compound	system	theory	remark	lowest principal static permittivity	middle principal static permittivity	highest principal static permittivity
rutile TiO2 with 1 La for Ti and 1 V for Ti in 8 formula units	lowest arrangement found, stress-free, space group P1, the ideal rutile cell's axes a ≤ b, single domain at 0 K and fixed strain	DFT (PBEsol)	the same calculation in r2SCAN+rVV10 missed its lab check; the rutile cell is partly reconstructed; the cell is polar, so this may be a frozen ferroelectric's response; undoped rutile TiO2 comes out much too soft	17.2	38.5	49.5
Ruddlesden-Popper phase Sr3Ti2O7	(001) film clamped to the lattice of SrRuO3, space group I4/mmm, the ideal Ruddlesden-Popper cell's axes a ≤ b, single domain at 0 K and fixed strain	DFT (PBEsol)	the same calculation in r2SCAN+rVV10 missed its lab check	28.5	305	327
rutile TiO2 with 2 Al for Ti and 1 O vacancy in 16 formula units	lowest arrangement found, (001) film at +2% biaxial strain, space group Cm, the ideal rutile cell's axes a ≤ b, single domain at 0 K and fixed strain	DFT-LDA	the same calculation in r2SCAN+rVV10 missed its lab check; the rutile cell can't hold a distortion that may lower it; a very soft mode makes the permittivity uncertain normal to the film; the cell is polar, so this may be a frozen ferroelectric's response; undoped rutile TiO2 comes out much too soft	77.4	317	660
Ge-substituted anatase TiO2 (2 Ge on Ti sites per 8 formula units)	model: one quasi-random cell, geometry: stress-free, space group: C2/m, axes: ideal anatase with a ≤ b, single domain, 0 K, fixed strain	r2SCAN+rVV10 with PBEsol's Born charges and ε∞	this method missed its lab check	21.4	33.2	35.9
perovskite SrTiO3 with 2 N substituting for O and 1 O vacancy per 4 formula units	lowest-energy configuration found, zero stress, space group P1, pseudocubic axes a ≤ b ≤ c, single-domain response at 0 K and constant strain	r2SCAN+rVV10 with PBEsol's Born charges and ε∞	this method missed its lab check; the cell is polar, so this may be a frozen ferroelectric's response; omits the quantum motion that keeps real SrTiO3 non-polar	56.7	63.5	81.9
CaHfO3 (perovskite)	(110) thin film at a biaxial misfit strain of -2%, Pnma symmetry, a ≤ b in pseudocubic notation, single-domain state at 0 K, mechanically clamped	DFT-LDA	not checked against measurements	23.0	23.9	28.6
TiO2 in the rutile structure with Ga on 1 of the Ti sites and Li on 1 of the interstitial sites in 8 formula units	lowest arrangement found, stress-free, space group P-1, the ideal rutile cell's axes a ≤ b, single domain at 0 K and fixed strain	DFT-LDA	the same calculation in r2SCAN+rVV10 missed its lab check; functionals disagree over twofold along one direction; undoped rutile TiO2 comes out much too soft	82.6	102	133
perovskite SrHfO3:Si (1 Si_Hf per 8 f.u.)	R-3 symmetry, cell clamped at its zero-stress size and shape, pseudocubic a ≤ b ≤ c, single domain, T = 0 K	r2SCAN+rVV10 with PBEsol's Born charges and ε∞	this method missed its lab check	29.1	29.1	44.8
Dy-doped anatase TiO2 with 2 Dy substituting for Ti and 1 oxygen vacancy per 12 formula units	lowest-energy config. found, stress = 0, SG P1, ideal anatase axes, a ≤ b, single domain, const. strain, T = 0 K	DFT (PBEsol)	the same calculation in r2SCAN+rVV10 missed its lab check; the anatase cell is partly reconstructed; the cell is polar, so this may be a frozen ferroelectric's response	24.8	27.3	38.6
perovskite SrTiO3:Zr (1 Zr_Ti per 4 f.u.)	(110) film biaxially strained by +2%, space group P1, axes a_pc ≤ b_pc, single-domain state at 0 K, mechanically clamped	r2SCAN+rVV10 with PBEsol's Born charges and ε∞	this method missed its lab check; for one orientation of the dopants; the cell is polar, so this may be a frozen ferroelectric's response; omits the quantum motion that keeps real SrTiO3 non-polar	44.6	69.5	85.6
periodic anatase TiO2/HfO2 (001) heterostructure	1 and 1 cation planes in turn, stress-free, space group C2, the ideal anatase cell's axes a ≤ b, single domain at 0 K and fixed strain	DFT (PBEsol)	the same calculation in r2SCAN+rVV10 missed its lab check; the cell is polar, so this may be a frozen ferroelectric's response	13.9	24.5	74.0
perovskite SrTiO3:Sc,F (1 Sc_Ti + 1 F_O per 8 f.u.)	lowest-energy ordering found, stress-free Cm structure, pseudocubic setting with a ≤ b ≤ c, clamped single-domain response at 0 K	r2SCAN+rVV10 with PBEsol's Born charges and ε∞	this method missed its lab check; a very soft mode makes the permittivity uncertain along one axis; the cell is polar, so this may be a frozen ferroelectric's response; omits the quantum motion that keeps real SrTiO3 non-polar	84.2	198	451
perovskite BaTiO3 supercell of 8 formula units with 1 Ba removed and 2 H added interstitially	lowest-energy configuration found, zero stress, space group P1, pseudocubic axes a ≤ b ≤ c, single-domain response at 0 K and constant strain	DFT-LDA	the same calculation in r2SCAN+rVV10 missed its lab check; the cell is polar, so this may be a frozen ferroelectric's response	31.1	42.8	95.9
rutile-type TiO2 with 1 Zn and 2 Ta substituted on the Ti sublattice per 8-formula-unit cell	most stable arrangement identified, unstressed, Imm2 (No. 44), ideal rutile frame with a ≤ b, mechanically clamped monodomain at 0 K	r2SCAN+rVV10 with PBEsol's Born charges and ε∞	this method missed its lab check; functionals disagree on whether it's polar; the cell is polar, so this may be a frozen ferroelectric's response; undoped rutile TiO2 comes out much too soft	142	163	241
rutile-type TiO2 with 2 In and 1 W substituted on the Ti sublattice per 8-formula-unit cell	most stable arrangement identified, unstressed, Imm2 (No. 44), ideal rutile frame with a ≤ b, mechanically clamped monodomain at 0 K	r2SCAN+rVV10 with PBEsol's Born charges and ε∞	this method missed its lab check; the cell is polar, so this may be a frozen ferroelectric's response; undoped rutile TiO2 comes out much too soft	21.8	56.5	190
perovskite SrTiO3:Sn (5 Sn_Ti per 8 f.u.)	single quasirandom supercell, lattice fixed at its zero-stress parameters, P1 symmetry, a ≤ b ≤ c in pseudocubic notation, single-domain state at 0 K	r2SCAN+rVV10 with PBEsol's Born charges and ε∞	this method missed its lab check; the cell is polar, so this may be a frozen ferroelectric's response; its symmetry isn't settled; omits the quantum motion that keeps real SrTiO3 non-polar	25.1	34.9	37.9